{"formula": "YRh₃Si₂", "sg": "Imma, #74", "xc": "r²SCAN with the coupling to phonons", "Sommerfeld coefficient γ in r2SCAN, with any correction for spin-orbit coupling [mJ/(mol K²)]": 2.47}
{"formula": "MoIr₂", "sg": "Pnma, #62", "xc": "r²SCAN, for the best-conducting or the mean polarisation", "remark": "above a zero of ε1 at 1.30 eV that is too damped to count", "energy of the lowest plasmon for the best-conducting or the mean polarisation [eV]": 12.81}
{"formula": "kyawthuite (BiSbO₄)", "xc": "DFT-HSE06", "theoretical least direct gap [eV]": 4.41}
{"formula": "Tl₅Sb₁₀As₃S₂₂", "sg": "P1, #1", "xc": "DD-r²SCANH with spin-orbit coupling", "excess of the least direct gap over the band gap by DD-r2SCANH [eV]": 0.12}
{"formula": "1T-SiS₂", "xc": "DFT-r2SCAN", "bulk modulus [GPa]": 35}
{"formula": "Y₃Pd₂Au₃", "sg": "P4/mmm, #123", "xc": "DFT-r2SCAN", "net magnetic moment [μB/atom]": 0.00}
{"formula": "ordered Hf₀.₅Zr₂.₅N₂", "sg": "C2/m, #12", "xc": "the Boltzmann equation for a metal (on r²SCAN's electron-phonon coupling, with PBEsol's spin-orbit correction)", "mean free path of electrons at 300 K in r2SCAN, with any correction for spin-orbit coupling [nm]": 3.4, "phonon-limited resistivity at 300 K in r2SCAN, with any correction for spin-orbit coupling [μΩ cm]": 55.35, "resistivity at 300 K of a square wire 8 nm wide in r2SCAN, with any correction for spin-orbit coupling [μΩ cm]": 44.0, "Drude lifetime of the electrons at 300 K in r2SCAN, with any correction for spin-orbit coupling [fs]": 7.7, "ratio of the highest to the lowest resistivity by direction": 3.20, "phonon-limited resistivity at 300 K along the best direction [μΩ cm]": 33.77}
{"formula": "Zn2GeSe4", "sg": "I-42m", "xc": "Boltzmann equation in r²SCAN", "share of the lattice thermal conductivity that is tunnelling between modes at 300 K by the Boltzmann equation in r2SCAN [%]": 1.14, "ratio of the best direction's lattice thermal conductivity to the worst's at 300 K by the Boltzmann equation in r2SCAN": 1.63, "lattice thermal conductivity in its worst direction at 300 K by the Boltzmann equation in r2SCAN [W/(m K)]": 5.64, "mean width of the phonons, as a share of their frequency, at 300 K by the Boltzmann equation in r2SCAN [%]": 0.95, "mean lattice thermal conductivity in r2SCAN at 300 K [W/(m K)]": 6.83}
{"formula": "MnCo₂Al₄", "sg": "R-3m, #166", "xc": "DFT-r2SCAN", "shear modulus [GPa]": 92, "Young's modulus [GPa]": 227}
{"formula": "D023 MnPd₃", "xc": "phonons alone in PBEsol, with the spins held in order, at 300 K", "phonon-limited mean free path of electrons at 300 K [nm]": 11.5, "phonon-limited resistivity at 300 K [μΩ cm]": 16.81}
{"formula": "LaFe₂Ge₂", "sg": "I4/mmm, #139", "xc": "DFT-r2SCAN", "density [g/cm³]": 7.18, "energy above competing phases [meV/atom]": 43, "cohesive energy [eV/atom]": 4.64, "states at Fermi level [per eV per atom]": 0.55}
{"formula": "CaRuB", "sg": "P4/nmm", "xc": "vdW-DF3-opt2", "formation energy [eV/atom]": -0.28}
{"formula": "Ti4TaC4", "sg": "I4/m", "xc": "DFT-r2SCAN", "density [g/cm³]": 6.78, "energy above competing phases [meV/atom]": 55, "cohesive energy [eV/atom]": 7.23, "states at Fermi level [per eV per atom]": 0.43}
{"formula": "ordered Hg₀.₅Cd₀.₅Te", "sg": "P-4m2, #115", "xc": "AMSET without the carriers' screening of phonons (r²SCAN's bands fitted to HSE06's, with spin-orbit coupling)", "share of polar phonons in the pure crystal's scattering of electrons at 600 K [%]": 97, "ratio of the best axis's peak power factor with electrons at 600 K by AMSET to the worst axis's at that doping": 1.0, "peak power factor with electrons at 600 K by AMSET along the best axis [μW/(cm K²)]": 3.6, "conductivity with 10¹⁹ electrons per cm³ at 600 K by AMSET [S/cm]": 460, "mobility with 10¹⁹ electrons per cm³ at 600 K by AMSET [cm²/(V s)]": 287}
{"formula": "Al₄Se₃S₂", "sg": "C2/m, #12", "xc": "r²SCAN+rVV10", "bulk modulus [GPa]": 67}
{"formula": "MgVO₃", "sg": "Cmcm, #63", "xc": "r²SCAN+U with independent particles and r²SCAN+U's gap", "spread of the onset of absorption between polarisations [eV]": 0.13, "electronic permittivity by independent particles": 3.59, "absorption coefficient at 589 nm [per μm]": 0.00, "limiting solar efficiency of a film 30 nm thick [%]": 2.39}